First-principles data

LaAl in Cmcm | DFT-r2SCAN | principal EFG component Vzz at the La site -12.6 ×10²¹ V/m² | ηQ(La) 0.34 | La quadrupolar coupling constant CQ (absolute value) 62.5 MHz | highest zero-field quadrupole resonance frequency of the La nuclei 13.2 MHz
Ta3Ni5Sb5 in C2 | DFT-HSE06 | calculated minimum direct energy gap 1.08 eV | calculated band gap including spin-orbit coupling 0.76 eV | calculated min. direct gap (incl. SOC) 1.04 eV
LiBa2AlO4 in P21/m | DFT-r2SCAN | n-type DOS effective mass 1.2 mₑ | CB effective density of states at 300 K 3.1e+19 per cm³ | ΔE to next CB 0.47 eV | hole effective mass mh* 5.3 mₑ | DOS effective mass m*_DOS (holes) 6.3 mₑ | effective density of states at the valence band edge at 300 K 3.9e+20 per cm³
Y2FeZnC in P4/mmm | DFT-r2SCAN | mean atomic volume 18.4 A^3/atom
Y5N in R-3m | DFT-r2SCAN | net magnetic moment μ 0.10 μB/atom
BaTm6Ge7O24 in P21/m | DFT-HSE06 (remark: 4f levels left out) | calculated minimum direct energy gap 5.63 eV
Hf3Zr2In3 in Pmmm | DFT-r2SCAN | 5d-projected electron count per Hf site in the occupied bands 3.0 | centre of gravity of the occupied Hf 5d states with respect to the Fermi energy -1.52 eV | 4d-projected electron count per Zr site in the occupied bands 3.2 | centre of gravity of the occupied Zr 4d states with respect to the Fermi energy -1.47 eV | 5s-projected electron count per In site in the occupied bands 1.0 | centre of gravity of the occupied In 5s states with respect to the Fermi energy -6.20 eV
YPtCuGe2 in I-4m2 | DFT-r2SCAN | unscreened free-electron (Drude) plasma energy 5.21 eV | smallest principal value of unscreened ħω_p 4.66 eV | lowest-energy plasmon 15.82 eV | −ε1/ε2 at 633 nm 0.03 | solar absorptance αs (opaque) 45 % | visible light transmittance of a 10 nm film 33 %